Computed values

| compound | space group | functional | calculated band gap [eV] |
|---|---|---|---|
| ordered HfSi0.25Ge0.75 | Pm-3m | sX-LDA | 0.00 |
| AgSbF6 | Fm-3m | HSE06 hybrid DFT | 3.33 |